Computed values

When an O atom (bonded to 3 In; 3.94 Å from the defect) at interstitial H (charge +1; as a hydroxyl; nearest metals Ga at 2.5 Å, In at 2.6 Å, In at 2.9 Å, In at 3.0 Å and In at 3.1 Å) in amorphous In-Ga mixed oxide with a molar In-to-Ga ratio of 3:1 is calculated with LAK on r²SCAN geometries (remark: such values missed their lab check; a learned potential made the glass), the quadrupole coupling C_Q of ¹⁷O is 4.38 MHz.

We ran r²SCAN ΔSCF on an O atom (bonded to 3 Mo at 2.07 to 2.18 Å; 3.3 Å from the defect's centre; 1.3 Å outside the electrode's outer plane) at Ti on Al's site (2.3 Å into the amorphous Al2O3 from the electrode's outer plane) in a stack of amorphous Al2O3 between Mo(110) electrodes with 6.2 more O per nm² (remark: atoms' shifts narrowly missed their lab check; one small model of the interface; the stack has a lower, rebuilt form; includes a wider rearrangement of the stack; atoms move off their sites) and found that its core-level O 1s binding-energy shift (relative to the same atom without the defect) is -0.62 eV.

We ran LAK with a full core hole on r²SCAN geometries on an O atom (neighbours In at 2.15 Å (which has 6 O), In at 2.17 Å (5 O), In at 2.28 Å (6 O), In at 2.37 Å (5 O); 2.5 Å from the defect) at an O vacancy (charge +2; the missing O was bonded to 3 In; nearest metals In at 2.3 Å, In at 2.7 Å, In at 2.8 Å, Zn at 2.9 Å and Zn at 3.0 Å) in amorphous In-Zn oxide (In:Zn = 2:1) (1 eV broadening, energy scale calibrated to ZnO's measured peak) (remark: such values missed their lab check; a learned potential made the glass; includes a lasting rearrangement of the glass) and found that its onset of the O K-edge absorption (where the cross-section reaches 0.25 Mb) is 530.98 eV, its centroid of the O K-edge absorption (over 528 to 548 eV) is 538.12 eV, its peak energy of the O K-edge absorption (1st of 3 peaks) is 533.7 eV, its peak energy of the O K-edge absorption (2nd of 3 peaks) is 537.6 eV and its peak energy of the O K-edge absorption (3rd of 3 peaks) is 539.4 eV.

We ran r2SCAN on fcc rhodium(111) electrodes sandwiching roughly 10 Å of melt-quenched W2N (the lowest in energy of 3 small samples, listed from the bottom up, close-packed rows parallel, the two leads aligned) (remark: this method missed its lab check; a learned potential made the glass; it has moments that may be an artifact) and found that its rigid work of separation (at the weakest rigid cut) is 3.72 J/m², its relaxed work of separation (at the weakest rigid cut) is 3.60 J/m², its rigid work of separation (between the lower Rh and the W2N) is 5.69 J/m² and its rigid work of separation (between the W2N and the upper Rh) is 5.93 J/m².